First-principles data

A Li substitutional on Si in 4H-SiC (4H polytype, quasi-cubic (k) Si site, neutral, 3 unpaired electrons, 1e20 defects/cm³, 300 K, relaxation-time approximation) was studied in HSE06 (partly with r2SCAN force constants) + T-matrix and Boltzmann transport (remark: the same calculation in r2SCAN missed its lab check; leaves out scattering by the defect's spin or reorientation; the change in the bonds probably reaches beyond the atoms calculated; from a small supercell, whose images affect the defect strongly), where its frequency below which phonons contribute 50% of κ_L equals 2.6 THz and its phonon mean free path ℓ at which the normalised accumulated κ is 50% equals 1500 nm.
Within PBEsol (partly with r2SCAN force constants) + T-matrix and Boltzmann transport, a substitutional Te dopant in diamond cubic Si [Fd-3m] (charge +2, no free-carrier scattering, 1e20 defects/cm³, 300 K, relaxation-time approximation) (remark: the same calculation in r2SCAN missed its lab check on dopants that give free carriers) is found to have a frequency below which phonons contribute 50% of κ_L of 1.4 THz and a phonon mean free path ℓ at which the normalised accumulated κ is 50% of 760 nm.
Within r2SCAN + T-matrix and Boltzmann transport, a vacancy on O's site in ZnInGaO4 [R3m] (ordered model, (1 Zn + 3 In)-coordinated O site, neutral, 1e20 defects/cm³, 300 K, relaxation-time approximation) (remark: this method missed its lab check; the real, disordered material conducts heat much less well; a lower structure may have been missed; this charge state may not be the stable one) is found to have a frequency below which phonons contribute 50% of κ_L of 1.3 THz and a phonon mean free path ℓ at which the normalised accumulated κ is 50% of 170 nm.